Computed values

O vacancy with extra H and F, near the a-Al<sub>2</sub>O<sub>3</sub>/a-InGaZnO<sub>4</sub> interface, 0.7 Å from interface 2 on the amorphous InGaZnO<sub>4</sub> side
functional: HSE06
remark: one site in one model; a metastable level; this method missed its lab check
(+1/0) charge transition level above the a-InGaZnO<sub>4</sub> VBM: 1.23 eV

O vacancy with added N near the amorphous SiO<sub>2</sub>/amorphous InGaZnO<sub>4</sub> interface, 6.4 Å from interface 1 on the amorphous InGaZnO<sub>4</sub> side
functional: HSE06
remark: one site in one model; a metastable level; the glass itself may hold the carrier; includes a wider rearrangement of the stack; an unsure charge correction; this method missed its lab check
(+4/+3) charge transition level above the a-InGaZnO<sub>4</sub> VBM: 2.43 eV
(+3/+2) charge transition level above the a-InGaZnO<sub>4</sub> VBM: 2.25 eV

interstitial oxygen near the interface between amorphous HfO<sub>2</sub> and the underlying amorphous InGaZnO<sub>4</sub>, 0.5 Å into the amorphous HfO2 from interface 1, bonded to 1 O + 1 Zn at charge +2, bonded to 1 Hf + 1 In + 1 Zn at charge -2
functional: TASK
remark: one site in one model; one charge is only metastable; the glass itself may hold the carrier; a broken-symmetry spin state; its depth differs with its charge; the same calculation in HSE06 missed its lab check
(+2/+1) charge transition level above the a-InGaZnO<sub>4</sub> VBM: -0.22 eV